Calculated properties

## LuBi24Ga7O48 (space group #8)
r2SCANh results
volume: 16 A^3/atom